Calculated properties

Within band alignment (HSE06, as a correction to r²SCAN), ScHfTaO6(010) in #60 (against: SiC) (remark: from the mean of two faces 0.5 eV apart; about 0.4 eV less on a face of like energy) is found to have a HSE06 limiting barrier height for carriers from cubic SiC at the most stable facet of 1.45 eV.